DFT results

At the r2SCAN level, orthorhombic NiRuIrMgC (Pmmm, no. 47) shows a volume of 12 Å³/atom.